Calculated properties

At the r2SCAN level, the Sr-Y-Au-Al compound SrY<sub>3</sub>Au<sub>4</sub>Al<sub>4</sub> (Pm) shows a mass per unit volume of 8.064 g/cc, an average nearest-neighbor distance of 2.778 Å, an a-axis lattice constant of 7.337 Å, a cell length b of 4.498 Å, a c-axis lattice parameter of 7.801 Å and a β (conventional cell) of 90.07 deg. According to r2SCAN, Ca<sub>2</sub>N<sub>2</sub>I (010) (C2/c) (slab thickness = 8.1 Å) has an EA of 2.44 eV. According to r2SCAN, neutral interstitial hydrogen in francium lutetium silver bromide (Fr<sub>2</sub>LuAgBr<sub>6</sub>) (Fm-3m) (calculated in a cell of 30 atoms) has a total spin magnetic moment of the cell of 1 Bohr magnetons. According to PBEsol, a strontium atom occupying a gadolinium lattice site in gadolinium nickel oxide (GdNiO<sub>3</sub>) (R-3c) (substituted fraction x = 1/8) has an a-axis lattice constant of 5.368 Å, a c-axis lattice parameter of 12.47 Å, a mean dopant-site bond length (CN = 3) of 2.388 Å and a relative change in volume per atom of 0.020 %. At the r2SCAN+rVV10 level, a phosphorus atom occupying an oxygen lattice site in perovskite FeSrO<sub>3</sub> (substituted fraction x = 1/24) shows a density of states within about 0.4 eV of the Fermi energy of 0.235 states/eV per atom, a total spin magnetic moment of the cell of 34.71 Bohr magnetons and a maximum local spin moment of 3.853 Bohr magnetons. At the LDA level, ordered Ga<sub>0.75</sub>Al<sub>0.25</sub>As<sub>0.25</sub>Sb<sub>0.75</sub> (P1) shows a theoretical ε(lowest unoccupied) − ε(highest occupied) of 0.038 eV. According to HSE03, a neutral Al vacancy in Sc6Al2CN (Fm-3m) (40-atom cell) has a density of states within about 0.4 eV of the Fermi energy of 0.506 states/eV per atom. At the PBEsol level, an antimony atom occupying a tellurium lattice site (site 6 of 8) in ordered Cd<sub>0.375</sub>Zn<sub>0.625</sub>Te (Cm) (substituted fraction x = 1/24) shows a substitutional energy of 1.44 eV. According to EAM (force field), the Ti-Ni-Pd compound Ti<sub>2</sub>NiPd (Cmmm) (remark: doubtful: it relaxed to a cell whose proportions differ from the given one's by over 8%) has a B<sub>0</sub> of 128 GPa. According to HISS, ZnSrOTe (Cmc2<sub>1</sub>) has an electron band mass of 0.23 m₀. At the BEEF-vdW level, Rh4P4SeS3 (R3) shows a theoretical bandgap of 1.24 eV. At the HSE06 level, Sr substituting for Ca in a sheet of CaHI (25% Sr) shows a thickness between the outermost atoms of 5.725 Å, a mean dopant-site bond length (CN = 4) of 2.482 Å and a relative change in area per atom of 3.192 %.